Formula & Symmetry & System & Theory & Remark & Result \\
\hline
wurtzite ZnO & P63mc & Mg on Zn's site next to Sn on Zn's site, charge +1, spin 1/2, about Cs symmetry, nucleus: Sn with 4 O at 2.02 to 2.03 Å, part of the defect and with the most spin & PBEsol on HSE06 geometries & probably depends on the cell's size; the isotropic part lacks core polarization & isotropic ¹¹⁹Sn hyperfine coupling constant A_iso -5641 MHz; anisotropic ¹¹⁹Sn hyperfine coupling constant b (A∥ = a + 2b) -0.05 MHz \\
4H-silicon carbide & P6_3mc, no. 186 & Sc_Si–Si_C center, 4H, charge +3, sites Si[4 C, 1.88–1.89 Å] and C[4 Si, 1.89 Å] & r2SCAN & such values missed their lab check; the frozen core may make Si's shifts 10 to 20% too large & Si 2p XPS binding energy shift from the pristine host (initial-state approximation, one atom 1.6 Å away from the defect center) 2.07 eV; ΔEB(Si 2p) relative to the perfect crystal (initial state, mean of 2 atoms 2.9 Å from the defect centre) 1.15 eV; ΔEB(Si 2p) relative to the perfect crystal (initial state, mean of 2 atoms 3.0 Å from the defect centre) 1.31 eV; Si 2p XPS binding energy shift from the pristine host (initial-state approximation, one atom 3.1 Å away from the defect center) 0.59 eV; ΔEB(Si 2p) relative to the perfect crystal (initial state, mean of 2 atoms 3.6 Å from the defect centre) 1.48 eV; Si 2p XPS binding energy shift from the pristine host (initial-state approximation, one atom 3.7 Å away from the defect center) 1.54 eV \\